DFT results

With HSE06 hybrid DFT, we obtain for a neutral N-on-Br antisite in HfNBr (Pmmn) (24-atom cell) a calculated occupied-unoccupied gap of 1.617 eV, a total spin magnetic moment of the cell of 2 μ_B and a max. atomic spin moment ms of 1.147 μ_B.
With GGA-PBEsol, we obtain for orthorhombic distrontium silicide (010) (5.2 Å thick) (remark: doubtful: it includes the strain energy of another functional's geometry) a specific surface energy of 0.45 J/m2.
Calculations on the (001) surface of Li2TiF6 (P42/mnm) (13.4 Å film) with DFT-LDA yield a CBM depth below vacuum of 3.64 eV.
Calculations on FeNi3Si2 (Amm2) with GGA-PBEsol yield a mass per unit volume of 7.562 g/cm³, a mean nearest-neighbor separation of 2.317 Å, a lattice parameter along the a axis of 3.798 Å, a b of 3.809 Å, a lattice constant c of 8.746 Å and a mean separation ⟨d⟩ between iron and its 14 closest neighbors of 2.567 Å.
With GGA-PBEsol, we obtain for ordered Ge0.5Si0.5O2 (I-4, no. 82) a formation enthalpy of -2.27 eV atom⁻¹.
With DFT-LDA, we obtain for a two-dimensional structure of ordered W0.5Mo0.5Se2 (Pmma, no. 51) (3 monolayers) a VBM depth below vacuum of 5.17 eV.
With r2SCAN meta-GGA, we obtain for Ta4Nb2CN2 (C2, no. 5) a formation enthalpy of -0.93 eV atom⁻¹.
With PBE+D3(BJ), we obtain for a two-dimensional structure of MoSSe (P-3m1, no. 164) (1 layer thick) a formation enthalpy of -0.73 eV atom⁻¹.
With GGA-PBEsol, we obtain for F at the O position (next to 1 Sc and 3 Zn) in ScZnInO4 (R3m, no. 160) (1-in-16 replacement) a lattice parameter along the a axis of 3.418 Å, a lattice constant c of 26.68 Å, a mean dopant-site bond length (CN = 4) of 2.250 Å and a change in cell volume per atom of 1.988 %.
With GGA-PBE, we obtain for niobium phosphide (110) (I41md, no. 109) (8.2 Å thick) a work function φ of 3.91 eV.
Calculations on Ga substituting for Al in B2 AlNi (Pm-3m) (1 in 16) with GGA-PBEsol yield a ΔE_sub of 0.50 eV.
Calculations on dinickel phosphide (10-10) (P-62m, no. 189) (10.1 Å thick) with GGA-PBEsol yield a mean nearest-neighbor separation of 2.202 Å, a z_max − z_min of the slab's atomic positions of 8.585 Å and a minimum atomic pair distance r_min of 2.142 Å.
With MACE-MPA-0+D3(BJ) (machine-learned potential), we obtain for Al4AsP3O16 (I-4, no. 82) a formation enthalpy of -2.65 eV atom⁻¹.
Calculations on a neutral O vacancy (site 4 of 6) in Hf3NbO8 (Pmm2) (24-atom cell, from the pure elements) with GGA-PBE yield a formation enthalpy of 4.51 eV.
With MACE-MPA-0 (machine-learned potential), we obtain for niobium gallium carbide (10-10) (P63/mmc, no. 194) (5.4 Å thick) a specific surface energy of 2.30 J/m2.
Calculations on P at the Cl position in zirconium trichloride (P63/mcm, no. 193) (1-in-18 replacement) with DFT-LDA (remark: doubtful: it includes the strain energy of another functional's geometry) yield a ΔE_sub of 2.71 eV.
Calculations on Hf2Zr2NbN5 (R3m, no. 160) with r2SCAN meta-GGA yield a density of states N(E) averaged over approximately EF ± 0.4 eV of 0.322 states/eV per atom.
With GGA-PBE, we obtain for LaPd2Al2 (100) (P4/nmm, no. 129) (6.6 Å thick) a density of states N(E) averaged over approximately EF ± 0.2 eV of 0.696 states/eV per atom.
With DFT-LDA, we obtain for TiMoCo (010) (Ima2, no. 46) (5.8 Å thick) a calculated band gap of 0.00 eV.
Calculations on a (111)-oriented surface of cubic potassium hexabromoplatinate(IV) (Fm-3m, no. 225) (11.5 Å thick) with HSE06@PBE yield a VBM depth below vacuum of 7.04 eV.
Calculations on Sr2HfTiO6 (100) (I4/m, no. 87) (5.6 Å thick) with GGA-PBE yield a CBM depth below vacuum of 1.69 eV.
With CHGNet 0.3.0 (machine-learned potential), we obtain for the (100) surface of Ni3IrGe2Si2 (I4mm) (6.9 Å film) a specific surface energy of 0.48 J/m2.
With GGA-PBE, we obtain for ordered Sn0.25Si0.25Ge0.5 (11-20) (R3m, no. 160) (H-terminated 4.1 Å slab) a CBM depth below vacuum of 3.08 eV.
Calculations on sodium iodide (110) (Fm-3m, no. 225) (9.1 Å thick) with HSE06 hybrid DFT yield a CBM depth below vacuum of 2.12 eV. As measured, NaI (Fm-3m) has an electron affinity of 1.5 eV.
With GGA-PBEsol, we obtain for InAlAsP (P3m1, no. 156) a calculated band gap of 1.13 eV.
Calculations on δ-zinc chloride (100) (12.8 Å thick) with GGA-PBEsol yield a CBM depth below vacuum of 3.90 eV.
Calculations on Ga4CO4 (Cmc21) with GGA-PBEsol yield a formation enthalpy of -1.41 eV atom⁻¹.
With GGA-PBEsol, we obtain for a neutral O vacancy in hafnium oxide (P42/nmc, no. 137) (oxygen-rich, 24 atoms/cell) a formation enthalpy of 6.35 eV.
Calculations on the (110) surface of InGa2N3 (Cmc21) (9.9 Å film) with HSE06@PBE yield a CBM depth below vacuum of 4.12 eV.
Calculations on a neutral Mn vacancy in Mn2GaAl2Ge (P4mm, no. 99) (24 atoms/cell) with GGA-PBE yield an avg. 1NN radial relaxation around the defect (+ outward, − inward) of -0.029 Å and a greatest distance moved by any host atom of 0.142 Å.
With GGA-PBE, we obtain for ordered Ga0.6Al0.4Sb (11-20) (R3m, no. 160) (6.6 Å thick) (remark: doubtful: the gap is so narrow that the bands may be crossed or inverted) a calculated band gap of 0.10 eV. Measurements on Ga0.6Al0.4Sb (alloy, F-43m) find a band gap of 1.16 eV (300 K, cast ingot, p-type 8.6e17 to 2.8e18 cm-3, optical).
Calculations on S at the N position (site 1 of 3) in Hf3CN2 (P2/m, no. 10) (1-in-8 replacement) with GGA-PBE yield a density of states N(E) averaged over approximately EF ± 0.4 eV of 0.265 states/eV per atom.